PBEsol on r2SCAN geometries predicts that solute Cd atoms in TaN (tantalum(III) nitride) (space group P$\bar{6}$m2) (rich limits set by the pure elements or spontaneous vacancies, ignoring other compounds) (remark: the same calculation in r2SCAN missed its lab check; a structure wasn't relaxed in its final electronic state; may not be converged with the cell's size; this route is in doubt) has an equilibrium activation energy of diffusion by N vacancies, from its most stable site (Ta-rich) of 10.49 eV and an equilibrium activation energy of diffusion by N vacancies, from its most stable site (N-rich) of 18.49 eV.